Simulation summary

We ran PBEsol on monoclinic ordered Mg0.25Zn0.5Hg0.25Se0.5Te0.5 [Pm] and found that its density is 5.752 g/cm³, its mean distance to the nearest neighbour is 2.552 Å, its lattice constant a is 7.351 Å, its lattice constant b is 4.279 Å, its lattice constant c is 7.445 Å and its β of the conventional cell is 108.6 °.
When tetragonal Pb4MgSe4S [I4] is calculated with r²SCAN, the density is 7.247 g/cm³, the mean distance to the nearest neighbour is 2.780 Å, the lattice constant a is 9.457 Å, the lattice constant c is 6.154 Å, the mean distance from S to its 6 nearest neighbours is 2.976 Å and the mean distance from Se to its 6 nearest neighbours is 3.043 Å.
When Sr4Al2InPbBi8 [Pmm2] is calculated with r²SCAN, the density is 8.122 g/cm³, the mean distance to the nearest neighbour is 3.435 Å, the lattice constant a is 4.784 Å, the lattice constant b is 7.122 Å, the lattice constant c is 14.39 Å and the mean distance from In to its 12 nearest neighbours is 3.560 Å.
When tetragonal Ta2NiPtSi2 [P-4m2] is calculated with r²SCAN, the density is 11.40 g/cm³, the mean distance to the nearest neighbour is 2.464 Å, the mean distance from Pt to its 8 nearest neighbours is 2.587 Å and the mean distance from Ni to its 8 nearest neighbours is 2.446 Å.